DFT results

Task: estimate the r2SCAN+rVV10 result for a van der Waals stack of 4 WS₂ monolayers arranged as AbA/BcB/CbC/BaB (stacking sequence read from the bottom up, capital letters denote anions) (remark: not checked against measurements).
Answer: valence band maximum at the Γ point with respect to the top-surface vacuum level -5.405 eV, layer 1 contribution to the VBM (layers counted from the bottom) 8 %, layer 2 contribution to the VBM (layers counted from the bottom) 35 %, layer 3 contribution to the VBM (layers counted from the bottom) 42 %, layer 4 contribution to the VBM (layers counted from the bottom) 15 % and CBM energy at 0.53 of the distance from Γ to K, referenced to the top-surface vacuum level -4.112 eV

Task: estimate the r2SCAN+rVV10 result for bilayer ZrSe₂ at 0° twist with the stacking sequence AbC AbC (stacking sequence read from the bottom up, capital letters denote anions) (remark: not checked against measurements).
Answer: valence band maximum at the Γ point with respect to the top-surface vacuum level -5.972 eV, layer 1 contribution to the VBM (layers counted from the bottom) 50 %, layer 2 contribution to the VBM (layers counted from the bottom) 50 %, CBM at M vs. vacuum (top surface) -5.214 eV, contribution of layer 1 from the bottom to the conduction band minimum 50 % and contribution of layer 2 from the bottom to the conduction band minimum 50 %

Q: What does HSE06 on r2SCAN+rVV10 geometries give for a stack of α-In2Se3-type Ga2Se3 (fourfold side up), α-In2Se3-type Ga2Se3 (fourfold side down) and α-In2Se3-type Ga2Se3 (fourfold side down) (bottom to top) in AcBbA BcCaB CaAbC stacking (stacking sequence read from the bottom up, capital letters denote anions) (remark: not checked against measurements)?
A: The top of the valence band at 0.32 of the distance from Γ to M referred to the vacuum level above is -6.623 eV, the layer 1 contribution to the VBM (layers counted from the bottom) is 0.00 %, the layer 2 contribution to the VBM (layers counted from the bottom) is 0.00 %, the layer 3 contribution to the VBM (layers counted from the bottom) is 100 %, the conduction band minimum at Γ relative to the top vacuum level is -6.226 eV and the contribution of layer 1 from the bottom to the conduction band minimum is 50 %.

Q: What does rev-vdW-DF2 with spin-orbit coupling give for 4L WSe₂ (AbA/BcB/CaC/AbA) (stacking sequence read from the bottom up, capital letters denote anions) (remark: not checked against measurements)?
A: The absolute K-point VBM position (referenced to the vacuum above) is -5.085 eV, the layer 1 contribution to the VBM (layers counted from the bottom) is 0.00 %, the layer 2 contribution to the VBM (layers counted from the bottom) is 0.00 %, the layer 3 contribution to the VBM (layers counted from the bottom) is 1 %, the layer 4 contribution to the VBM (layers counted from the bottom) is 99 % and the CBM energy at 0.56 of the distance from Γ to K, referenced to the top-surface vacuum level is -4.190 eV.

Q: What does HSE06 on r2SCAN+rVV10 geometries give for the AcBbA BcCaB structure of bilayer α-In₂Se₃ with octahedral sides out and tetrahedral sides in (8 GPa pressure applied perpendicular to the layers, first letter is the lowest site, anion sites in capitals) (remark: not checked against measurements; a layer's own planes slip at some shifts, so it may keep its form only by symmetry; the stacking is a saddle in r2SCAN+rVV10 once the layers' own planes may shear)?
A: The top of the valence band at 0.35 of the distance from Γ to M referred to the vacuum level above is -7.089 eV, the layer 1 contribution to the VBM (layers counted from the bottom) is 75 %, the layer 2 contribution to the VBM (layers counted from the bottom) is 25 %, the conduction band minimum at Γ relative to the top vacuum level is -5.759 eV, the contribution of layer 1 from the bottom to the conduction band minimum is 43 % and the contribution of layer 2 from the bottom to the conduction band minimum is 57 %.

Task: estimate the r2SCAN+rVV10 result for an α-In2Se3-type monolayer of In2S3 (at -4% biaxial strain, relaxed from a polar start, fourfold metal below and sixfold above) (remark: not checked against measurements; another form is lower than the polar one).
Answer: valence band maximum at the Γ point with respect to the top-surface vacuum level -7.126 eV and conduction band minimum at Γ relative to the top vacuum level -5.519 eV

Task: estimate the optB86b-vdW result for a 5-layer stack of MoS2 in AbA BcB CbC AcA CaC stacking (stacking sequence read from the bottom up, capital letters denote anions) (remark: not checked against measurements).
Answer: vacuum-aligned VBM (upper-side vacuum) -5.470 eV and EC − E_vac,top -4.501 eV

Task: estimate the LDA result for a 4-layer stack of BN in Ab Ca Ab Ba stacking (sites lettered from the bottom, anions in capitals) (remark: not checked against measurements).
Answer: vacuum-aligned VBM (upper-side vacuum) -6.035 eV and EC − E_vac,top -1.942 eV

Q: What does rev-vdW-DF2 give for bilayer HfSe₂ at 0° twist with the stacking sequence AbC AbC (stacking sequence read from the bottom up, capital letters denote anions) (remark: not checked against measurements)?
A: The vacuum-aligned VBM (upper-side vacuum) is -5.638 eV and the EC − E_vac,top is -5.220 eV.

Q: What does HSE06 on r2SCAN+rVV10 geometries give for single-layer CuInP₂S₆ with the CuInP₂S₆ structure (initially polar structure relaxed under +4% biaxial strain, P pointing up) (remark: not checked against measurements)?
A: The absolute K-point VBM position (referenced to the vacuum above) is -6.651 eV and the conduction band minimum at Γ relative to the top vacuum level is -4.301 eV.

Task: estimate the PBEsol with spin-orbit coupling result for monolayer SnSe in the SnS structure (structural relaxation initialized in a polar state) (remark: not checked against measurements; it has no polar well).
Answer: valence band edge Ev relative to the upper vacuum level (at fractional position 0.80 along the line from Γ to Y) -4.152 eV and CBM energy at 0.84 of the distance from Γ to Y, referenced to the top-surface vacuum level -3.552 eV

Task: estimate the rev-vdW-DF2 result for an antiparallel bilayer of MoSi2N4 in AbBcBbA BaAcAaB stacking (stacking sequence read from the bottom up, capital letters denote anions) (remark: not checked against measurements).
Answer: vacuum-aligned VBM (upper-side vacuum) -5.528 eV and EC − E_vac,top -3.831 eV

Task: estimate the rev-vdW-DF2 result for a bilayer van der Waals heterostructure of PtS₂ on GaS with parallel AbbA CaB stacking (stacking listed bottom to top, anions in uppercase, layers strained to a common in-plane lattice constant) (remark: not checked against measurements).
Answer: vacuum-aligned VBM (upper-side vacuum) -6.206 eV and EC − E_vac,top -4.810 eV

Q: What does PBEsol with spin-orbit coupling give for monolayer GeS in the SnS structure (strained by -2% along zigzag and clamped along armchair, atoms relaxed from a polar structure) (remark: not checked against measurements)?
A: The valence band maximum relative to the vacuum above (at 0.80 of the way from Γ to X) is -4.421 eV and the CBM energy at 0.80 of the distance from Γ to Y, referenced to the top-surface vacuum level is -3.453 eV.

Q: What does LDA give for a 3-layer stack of InSe in AbbA CaaC AccA stacking (stacking sequence read from the bottom up, capital letters denote anions) (remark: not checked against measurements)?
A: The vacuum-aligned VBM (upper-side vacuum) is -5.642 eV and the EC − E_vac,top is -4.809 eV.

Q: What does rev-vdW-DF2 with spin-orbit coupling give for an antiparallel bilayer of ZrS2 on H-MoTe2 in AbA CbA stacking (stacking listed bottom to top, anions in uppercase, layers strained to a common in-plane lattice constant) (remark: not checked against measurements; rough, as the gap is nearly or fully closed)?
A: The absolute K-point VBM position (referenced to the vacuum above) is -5.545 eV, the layer 1 contribution to the VBM (layers counted from the bottom) is 99 %, the layer 2 contribution to the VBM (layers counted from the bottom) is 1 %, the CBM at M vs. vacuum (top surface) is -5.613 eV, the contribution of layer 1 from the bottom to the conduction band minimum is 6 % and the contribution of layer 2 from the bottom to the conduction band minimum is 94 %.